| formula | system | method | remark | ¹⁷O quadrupole coupling constant (C_Q) [MHz] |
|---|---|---|---|---|
| amorphous InGaZnO4 | O atom (bonded to 1 In, 1 Ga and 2 Zn; 2.53 Å from the defect) at interstitial H (charge -1; as H on metal; nearest metals In at 1.8 Å, In at 2.0 Å, Ga at 2.7 Å, Zn at 2.7 Å and Zn at 3.0 Å) | LAK on r2SCAN geometries | such values missed their lab check; a learned potential made the glass; usually not the lowest form at this charge; includes a lasting rearrangement of the glass | -2.23 |